Calculated properties

GGA-PBEsol gives C1 Cr2 N3 Ti2 in Cmmm ((1+1) SL) a volume per atom of 9 Å³/atom.

GGA-PBE gives Co1 Ni1 Pd1 Pt1 in Pmmm a magnetic moment of 0.9 Bohr magnetons per atom.